PET-OMAD-S (machine-learned potential) gives Al3PSb2 in P3m1 (at 3 GPa) an average volume per atom of 24.8 Å^3/atom.
rVV10 gives HfVPtS6 in P3m1, #156 (on the lattice of HfNbPtS6) a net magnetic moment μ of 0.11 μB/atom.
DFT-r2SCAN predicts that MgScCuP2 in P3m1, #156 has a mass density of 3.675 g/cm^3, an average nearest-neighbor distance ⟨d_NN⟩ of 2.469 Å, an a-axis lattice constant of 3.904 Å, a unit cell dimension c of 6.667 Å and a ⟨d⟩ from the Sc site to its 12 NNs of 2.981 Å.
SevenNet-0 (machine-learned potential) predicts that AgCuCdSiSe4 in I-4, #82 (+3.6% uniaxial strain along [110], other dimensions held) (remark: without LO-TO splitting) has a maximum zone-center phonon frequency (no LO-TO splitting) of 352 1/cm.
PET-MAD-S 1.6+D3(BJ) (machine-learned potential) gives Zn2CdTe3 in Cmc21, #36 (remark: without LO-TO splitting) a maximum zone-center phonon frequency (no LO-TO splitting) of 186 1/cm.
DD-r2SCANH gives Mg2Cd3ZnS6 in P-4m2, #115 a theoretical energy gap of 3.62 eV.
DFT (LDA) predicts that CaSn2Sb in P4/mmm, #123 has an average volume per atom of 25.4 Å^3/atom.
PBEsol+D3(BJ) gives aluminum nitride in F-43m, #216 (-0.5% uniaxial strain along [111]) a theoretical energy gap of 3.15 eV. Experiment gives unstrained AlN (zinc blende, F-43m) a band gap of 5.34 eV (indirect).
DFT-HSE06 predicts that Ba3Sr3As2PBr3 in Cm, #8 (+3.6% biaxial strain in the (010) plane, other dimensions held) has a theoretical lowest direct band-gap energy E_dir of 2.131 eV.
TPSS gives Zr2CuB2 in Cmmm, #65 (on the lattice of Ti2CuB2) a near-Fermi-level density of states (DOS, window half-width ≈ 0.2 eV) of 0.439 states/eV per atom.
DFT-HSE06 predicts that CdLa3O in Pm-3m, #221 (+2% uniaxial strain along [110]) has a ΔE vs. the undeformed cell of 3.128 meV per atom and a uniaxial stress σ (positive in tension) of 1.875 GPa.
DFT-HSE06 predicts that InAl2PSb2 in Imm2 has a theoretical energy gap of 1.57 eV.